{"formula": "H-elimination step cyclo[C(CH3)CH2CH2CH2CH2CH]* → cyclo[C(CH3)CH2CH2CH2CHCH]* + H* on an Mo(110) slab", "xc": "r2SCAN+rVV10//rev-vdW-DF2", "remark": "not checked against measurements", "reaction energy relative to isolated adsorbed species, without coadsorbate interactions [eV]": -0.63}
{"formula": "the reaction RhCp(CO)* → Rh(CO)* + (Cp)* on Al/Rh-terminated RhAl(110)", "xc": "optB88-vdW//rev-vdW-DF2", "remark": "this method puts whole depositions too far uphill", "reaction energy relative to isolated adsorbed species, without coadsorbate interactions [eV]": 0.64}
{"formula": "amorphous HfO2 with 6.7 OH per nm²", "case": "reaction O-H* + Ru(EtCp)2 → O-Ru(EtCp)* + EtCpH (Ru(EtCp)2 = bis(ethylcyclopentadienyl)ruthenium) at a full inhibitor layer of butanethiol (bound by BuSH + OH* → C4H9S* + H2O; 3.3 per nm²), 1.19 nm² cell", "xc": "rev-vdW-DF2//r2SCAN+rVV10", "remark": "not checked against measurements; one patch of a glass that a learned potential made", "energy of the adsorbed products relative to the separated reactants [eV]": 0.61}
{"formula": "amorphous SiO2 with 4.1 OH per nm²", "case": "reaction [C4H7O2]* + HfCp(NMe2)3 → NMe2* + [C4H7O2]Hf(C5H5)(NMe2)2 (HfCp(NMe2)3 = (cyclopentadienyl)tris(dimethylamido)hafnium) at a full inhibitor layer of butanoic acid (bound by nPrCOOH + OH* → C4H7O2* + H2O; 3.4 per nm²), less one molecule per cell,, 1.45 nm² cell", "xc": "ωB97M-V//r2SCAN+rVV10", "remark": "not checked against measurements; one patch of a glass that a learned potential made; the separated products may be too high; the slab has a lower form", "ΔE, separated reactants → separated products [eV]": -0.52}
{"formula": "*SiClI2 → *SiClI + *I on Mo3Si(110) (Si-terminated)", "xc": "rev-vdW-DF2", "remark": "not checked against measurements", "reaction energy relative to isolated adsorbed species, without coadsorbate interactions [eV]": 0.08}
{"formula": "decomposition of chemisorbed or physisorbed BBB to surface-bound B2 and B on Al/Sc-terminated Al3Sc(111)", "xc": "rev-vdW-DF2", "remark": "not checked against measurements; the surface itself rearranges; an adsorbed atom has sunk below the surface", "reaction energy relative to isolated adsorbed species, without coadsorbate interactions [eV]": -0.89}
{"formula": "Ta(NH)Br5(a) + H(a) → Ta(NH)Br4(a) + HBr(a) on an ε-TaN(10-11) slab terminated by N atoms", "xc": "rev-vdW-DF2", "remark": "this method puts whole depositions too far uphill", "reaction energy relative to isolated adsorbed species, without coadsorbate interactions [eV]": -0.12}
{"formula": "dissociation of adsorbed Al(CH3)2Cl2 into adsorbed Al(CH3)Cl2 and CH3 on the Al-terminated Al3Ta(110) surface", "xc": "optB88-vdW//rev-vdW-DF2", "remark": "this method puts whole depositions too far uphill", "reaction energy relative to isolated adsorbed species, without coadsorbate interactions [eV]": -0.34}
{"formula": "ligand-dissociation step Rh(cyclo[CCHCHCHCH])* ⟶ Rh* + cyclo[CCHCHCHCH]* at the Rh(111) surface", "xc": "rev-vdW-DF2", "remark": "this method puts whole depositions too far uphill", "reaction energy relative to isolated adsorbed species, without coadsorbate interactions [eV]": 0.83}
{"formula": "the reaction SiH3N(C(CH3)(NCH3))(CH3)* → Me-amd* + SiH3* on Si-terminated NiSi2(111)", "case": "Me-amd: N,N'-dimethylacetamidinate", "xc": "optB88-vdW//rev-vdW-DF2", "remark": "not checked against measurements", "reaction energy relative to isolated adsorbed species, without coadsorbate interactions [eV]": -0.78}
{"formula": "reaction H2* + Cl* → HCl* + H* on Si-terminated C54-TiSi2(111)", "xc": "optB88-vdW//rev-vdW-DF2", "remark": "not checked against measurements", "reaction energy relative to isolated adsorbed species, without coadsorbate interactions [eV]": 0.61}
{"formula": "fluorinated α-Al2O3(0001), with 15.3 F per nm²", "case": "ligand transfer F* + AlCl(CH3)2 → Cl* + AlF(CH3)2, which hands Cl to a top Al atom (originally bonded to 3 O and 3 F; already with 1 Cl in place of as many F), 1.37 nm² cell", "xc": "ωB97M-V//r2SCAN+rVV10", "remark": "not checked against measurements; a surface atom is also pulled from its site", "reaction energy before product desorption, relative to the separated reactants [eV]": 0.47}
{"formula": "decomposition of the WO adsorbate to W and O adatoms on tungsten (110)", "xc": "RPBE//rev-vdW-DF2", "remark": "this method puts whole depositions too far uphill", "reaction energy relative to isolated adsorbed species, without coadsorbate interactions [eV]": -0.43}
{"formula": "CH3NCCH2* ⟶ CH3N* + CH2C* dissociation on the mixed Ru/Si-terminated (110) facet of RuSi (CsCl type)", "xc": "rev-vdW-DF2", "remark": "not checked against measurements", "reaction energy relative to isolated adsorbed species, without coadsorbate interactions [eV]": -0.50}
{"formula": "the reaction CHOH* → HCO* + H* on Al-terminated Al3Ti(110)", "xc": "r2SCAN+rVV10//rev-vdW-DF2", "remark": "not checked against measurements", "reaction energy relative to isolated adsorbed species, without coadsorbate interactions [eV]": -0.62}
{"formula": "elementary step CH3NH2* → CH3NH* + H* on the Si-terminated (011) surface of MnP-type RhSi (axes b < a < c)", "xc": "rev-vdW-DF2", "remark": "not checked against measurements", "reaction energy relative to isolated adsorbed species, without coadsorbate interactions [eV]": 0.09}
{"formula": "(111) surface of silicon with one H atop every top-layer Si atom", "case": "etch step F2(g) → F (on a further H) + F (on a further Si), with the surface's Si-H parted, which frees HF (the first reaction of F2 near the Si-Si back bond of (*Si)SiF3; once the site has reacted with 2 HF), 1.15 nm² cell", "xc": "RPBE//r2SCAN+rVV10", "remark": "not checked against measurements", "product energy with respect to the separated reactants [eV]": -6.30}
{"formula": "the reaction CNH2* → NH2* + C* on Si-terminated tetragonal MoSi2(112)", "xc": "r2SCAN+rVV10//rev-vdW-DF2", "remark": "not checked against measurements; the surface itself rearranges", "reaction energy relative to isolated adsorbed species, without coadsorbate interactions [eV]": -0.33}
{"formula": "1,3-CHD_ads → cyclo[CH2CHCHCHCHCH]_ads + H_ads on the (0001) facet of Co", "case": "chd: 1,3-cyclohexadiene", "xc": "r2SCAN+rVV10//rev-vdW-DF2", "remark": "not checked against measurements", "reaction energy relative to isolated adsorbed species, without coadsorbate interactions [eV]": -0.55}
{"formula": "adsorbed NH + adsorbed O → adsorbed OH + adsorbed N over Ru(10-11)", "xc": "RPBE//rev-vdW-DF2", "remark": "not checked against measurements", "reaction energy relative to isolated adsorbed species, without coadsorbate interactions [eV]": 0.58}
{"formula": "bare TiN(100)", "case": "reaction HfCp(OMe)3 → Hf(C5H5)(OMe)2* + OMe* (HfCp(OMe)3 = (cyclopentadienyl)trimethoxohafnium), 1.16 nm² cell", "xc": "rev-vdW-DF2//r2SCAN+rVV10", "remark": "not checked against measurements", "energy of the adsorbed products relative to the separated reactants [eV]": -2.21}
{"formula": "unpassivated β-Si3N4(0001)", "case": "reaction HfCl4 → HfCl3* + Cl* (dissociative adsorption), 1.50 nm² cell", "xc": "rev-vdW-DF2//r2SCAN+rVV10", "remark": "not checked against measurements", "reaction energy at the most stable site found, from separated reactants to product [eV]": -5.62}
{"formula": "Si27C18O45H54 model of organosilicate glass (SiCOH) with a methyl-to-silicon ratio of 2:3", "case": "reaction Si-O + HCl → Si-Cl + H-O of one molecule with one Si-O bond, at one 1.63 Å bond picked for a low transition state, with the attacked Si bonded to 3 O and 1 C, and the leaving O to 2 Si at an angle of 140° to the bond", "xc": "PBE0-D3(BJ) on r2SCAN+rVV10 geometries", "remark": "the same calculation in r2SCAN+rVV10 missed its lab check on reaction energies; the glass is a bond-switching model", "ΔE_rxn (vs. free molecule + empty glass, negative = favourable) [eV]": -0.23}
{"formula": "cyclo[CH(O)CHCHCHCHCH]* + O* → cyclo[CCHCH(O)CHCHCH]* + OH* on Ir(211)", "xc": "rev-vdW-DF2", "remark": "not checked against measurements", "reaction energy relative to isolated adsorbed species, without coadsorbate interactions [eV]": 0.52}
{"formula": "reaction cyclo[CH2CH2CH2CH2CH2CH2]* → cyclo[CH2CH2CH2CH2CH2CH]* + H* on Mo/N-terminated β-Mo2N(001)", "xc": "RPBE//rev-vdW-DF2", "remark": "not checked against measurements", "reaction energy relative to isolated adsorbed species, without coadsorbate interactions [eV]": 0.34}
{"formula": "the reaction HN(CH3)2* → N(CH3)2* + H* on Hf/N-terminated HfN(100)", "xc": "rev-vdW-DF2", "remark": "not checked against measurements; the program warned about an electronic state", "reaction energy relative to isolated adsorbed species, without coadsorbate interactions [eV]": -0.44}
{"formula": "the reaction Al(CH3)ClF* → AlClF* + CH3* on Al-terminated γ-TiAl(110)", "xc": "r2SCAN+rVV10//rev-vdW-DF2", "remark": "this method puts whole depositions too far uphill; the slab's lower magnetic state isn't used", "reaction energy relative to isolated adsorbed species, without coadsorbate interactions [eV]": 0.47}
{"formula": "hydroxylated anatase TiO2(001) surface with a terminal OH density of 4.7 nm⁻²", "case": "reaction O-H* + MoO2Cl2 → O-MoO2Cl* + HCl (first ligand exchange), 1.28 nm² cell", "xc": "ωB97M-V//r2SCAN+rVV10", "remark": "not checked against measurements", "energy of reaction between isolated reactants and isolated products [eV]": -0.18, "E(separated products, best site found) − E(separated reactants) [eV]": -0.50, "reaction energy ΔE, separated reactants → adsorbed products (before desorption) [eV]": -0.56, "energy needed to release the adsorbed product into the gas phase [eV]": 0.39}
{"formula": "decomposition of HCHO* into HCO* and H* over Ni/Si-terminated NiSi(010) (lattice constants ordered b < a < c)", "xc": "r2SCAN+rVV10//rev-vdW-DF2", "remark": "not checked against measurements", "reaction energy relative to isolated adsorbed species, without coadsorbate interactions [eV]": 0.24}
{"formula": "clean GaSb (110) facet", "case": "reaction Te (adatom) + Sb (top layer) → Te (top layer) + Sb (adatom) (an adatom's exchange into the top layer), 1.58 nm² cell", "xc": "r2SCAN+rVV10", "remark": "not checked against measurements", "ΔrE [eV]": 0.13}
{"formula": "amorphous Si2N2O slab bearing NH2 (1.7 nm⁻²), OH (3.4 nm⁻²) and NH (3.4 nm⁻²)", "case": "reaction N-H* + Hf(NMe2)4 → N-Hf(NMe2)3* + HNMe2 (Hf(NMe2)4 = tetrakis(dimethylamido)hafnium), 1.18 nm² cell", "xc": "r2SCAN+rVV10", "remark": "not checked against measurements; its edge-sharing tetrahedra may be unusually reactive; one patch of a glass that a learned potential made; the slab has a lower form", "energy of the adsorbed products relative to the separated reactants [eV]": -1.74, "ΔE, separated reactants → separated products [eV]": -1.28, "energy cost of desorbing the volatile by-product [eV]": 0.46}
{"formula": "bare WC(0001), ending in W", "case": "reaction MoCl5 → MoCl4* + Cl*, 0.88 nm² cell", "xc": "RPBE//r2SCAN+rVV10", "remark": "not checked against measurements", "ΔE_rxn (separated reactants → adsorbed products, surface annealed) [eV]": -3.99}